Computed values

## amorphous HfO₂ with 6.7×10¹⁴ OH/cm², reaction O-H* + SiH3(nBu) → O-SiH2(nBu)* + H2 (SiH3(nBu) = butylsilane), supercell area 1.19 nm², p_gas = 10 Pa
transition-state theory on optB88-vdW//r2SCAN+rVV10 results
remark: not checked against measurements; one patch of a glass that a learned potential made
decadic logarithm of the rate constant for release of the gaseous product from the surface in s⁻¹ at 250 °C: 13.0

## a-Al₂O₃ with 7.2 F/nm², reaction F* + HfCl4 → Cl* + HfFCl3, supercell area 1.11 nm², p_gas = 10 Pa
transition-state theory on rev-vdW-DF2//r2SCAN+rVV10 results
remark: not checked against measurements; one patch of a glass that a learned potential made; other bonds change too; the slab has a lower form
decadic logarithm of the rate constant for release of the gaseous product from the surface in s⁻¹ at 250 °C: 6.0

## hydroxylated m-ZrO₂(-111) with 4.5 × 10¹⁴ bridging OH/cm², reaction [C4H10O3P]H* + Hf(NMe2)4 → [C4H10O3P]Hf(NMe2)3* + HNMe2 (Hf(NMe2)4 = tetrakis(dimethylamido)hafnium) at a full inhibitor layer of butylphosphonic acid (bound by BuPO3H2 + OH* → PC4H10O3* + H2O; 4.5 per nm²), less one molecule per cell,, supercell area 1.33 nm², p_gas = 10 Pa
transition-state theory on optB88-vdW//r2SCAN+rVV10 results
remark: not checked against measurements; a chelated product may be lower; the reference layer relaxed to a lower form; with estimated vibrations
decadic logarithm of the rate constant for release of the gaseous product from the surface in s⁻¹ at 250 °C: 7.2

## H–Si(110) (every top-layer Si singly H-terminated), reaction Si-H* + GeCl4 → Si-Cl* + GeHCl3, supercell area 1.25 nm², p_gas = 10 Pa
transition-state theory on HSE06-D3(BJ)//r2SCAN+rVV10 results
remark: not checked against measurements
decadic logarithm of the rate constant for release of the gaseous product from the surface in s⁻¹ at 250 °C: 12.9

## amorphous SiO₂ with 4.1×10¹⁴ OH/cm², reaction O-H* + Ru(EtCp)2 → O-Ru(EtCp)* + EtCpH (Ru(EtCp)2 = bis(ethylcyclopentadienyl)ruthenium) at a full inhibitor layer of trimethoxy(phenyl)silane (bound by SiPh(OMe)3 + H* → SiC8H11O2* + CH4O; 2.1 per nm²), less one molecule per cell,, supercell area 1.45 nm², p_gas = 10 Pa
transition-state theory on ωB97M-V//r2SCAN+rVV10 results
remark: not checked against measurements; one patch of a glass that a learned potential made; the reference layer relaxed to a lower form; the slab has a lower form; with estimated vibrations
decadic logarithm of the rate constant for release of the gaseous product from the surface in s⁻¹ at 250 °C: 3.4

## Ge(100)-(2×1):H with one H per dimer atom, reaction Ge-H* + B2H6 → Ge-B2H5* + H2, supercell area 1.28 nm², p_gas = 10 Pa
transition-state theory on ωB97M-V//r2SCAN+rVV10 results
remark: not checked against measurements; other bonds change too
decadic logarithm of the rate constant for release of the gaseous product from the surface in s⁻¹ at 250 °C: 12.2

## clean Cu(111), reaction [C4H9S]* + MoO2Cl2 → Cl* + [C4H9S]MoO2Cl at a full inhibitor layer of butanethiol (bound by BuSH → C4H9S* + ½ H2; 6.1 per nm²), less one molecule per cell,, supercell area 1.48 nm², p_gas = 10 Pa
transition-state theory on rev-vdW-DF2//r2SCAN+rVV10 results
remark: not checked against measurements; with estimated vibrations
decadic logarithm of the rate constant for release of the gaseous product from the surface in s⁻¹ at 400 °C: 11.8

## bare TiN(100), reaction C6H9* + H2 → BuCCH + H* at a full inhibitor layer of 1-hexyne (bound by BuCCH → C6H9* + ½ H2; 5.6 per nm²), 1.78 nm² cell, gas at 10 Pa
transition-state theory on r2SCAN+rVV10 results
remark: this method missed its lab check on layers' densities and losses; may be too slow, as its settled product isn't used
decadic logarithm of the rate constant for release of the gaseous product from the surface in s⁻¹ at 250 °C: 5.5
log10 of the reactive sticking probability at 250 °C: -12.1